Computed values

When MoS₅Se₃Ti₂Zr [Cm] is calculated with PET-OMat-S (machine-learned potential) (remark: doubtful: it includes the strain energy of another functional's geometry), the formation energy is -1.08 eV per atom.